{"compound": "AuCu₄", "space_group": "Immm", "method": "DFT-r2SCAN", "lattice constant a [Å]": 2.674, "cell length b [Å]": 3.539, "c-axis lattice parameter [Å]": 13.48, "density [g/cm^3]": 11.75, "average nearest-neighbor distance [Å]": 2.527, "smallest interatomic separation [Å]": 2.490}
{"compound": "SrBi₂O₄", "space_group": "C2/m", "system": "Na on the Sr site (Na_{Sr}), on 1 of 4 sublattice sites", "method": "r2SCAN+D3(BJ)", "lattice constant a [Å]": 19.09, "cell length b [Å]": 4.350, "c-axis lattice parameter [Å]": 5.814, "average distance from the dopant site to its 7 nearest neighbors [Å]": 2.660, "atomic volume change ΔΩ/Ω0 [%]": -3.962}
{"compound": "Pt₃PdTe₈", "space_group": "C2/m", "system": "S on the Te site (S_{Te}) (site 1 of 3), on 1 of 24 sublattice sites", "method": "DFT-r2SCAN", "lattice constant a [Å]": 10.88, "cell length b [Å]": 8.061, "c-axis lattice parameter [Å]": 8.858, "average distance from the dopant site to its 3 nearest neighbors [Å]": 2.497, "atomic volume change ΔΩ/Ω0 [%]": -0.572}
{"compound": "orpiment (arsenious sulfide)", "system": "Te on the S site (Te_{S}) (site 1 of 3), on 1 of 24 sublattice sites", "method": "r2SCAN+D3(BJ)", "lattice constant a [Å]": 4.318, "cell length b [Å]": 9.652, "c-axis lattice parameter [Å]": 12.27, "average distance from the dopant site to its 2 nearest neighbors [Å]": 2.630, "atomic volume change ΔΩ/Ω0 [%]": 1.658}
{"compound": "AgAlSiO4", "space_group": "I-4", "system": "Ge substituting for Al, 1 in 5", "method": "DFT-r2SCAN", "lattice constant a [Å]": 5.039, "c-axis lattice parameter [Å]": 7.622, "average distance from the dopant site to its 4 nearest neighbors [Å]": 1.765, "atomic volume change ΔΩ/Ω0 [%]": 1.960}
{"compound": "Cu₂HgSiS₃Te", "space_group": "Cm", "system": "Sb on the Hg site (Sb_{Hg}), on 1 of 4 sublattice sites", "method": "DFT-r2SCAN", "lattice constant a [Å]": 8.024, "cell length b [Å]": 8.153, "c-axis lattice parameter [Å]": 6.493, "average distance from the dopant site to its 4 nearest neighbors [Å]": 2.772, "atomic volume change ΔΩ/Ω0 [%]": 1.079}
{"compound": "Sc6Te2Se", "space_group": "C2/m", "method": "DFT-r2SCAN", "lattice constant a [Å]": 11.53, "cell length b [Å]": 3.856, "c-axis lattice parameter [Å]": 9.246}
{"compound": "Rb2ZrBr6", "space_group": "I4/m", "system": "K substituting for Rb, 1 in 8", "method": "DFT-r2SCAN", "lattice constant a [Å]": 7.537, "c-axis lattice parameter [Å]": 11.01, "average distance from the dopant site to its 12 nearest neighbors [Å]": 3.794, "atomic volume change ΔΩ/Ω0 [%]": -0.229}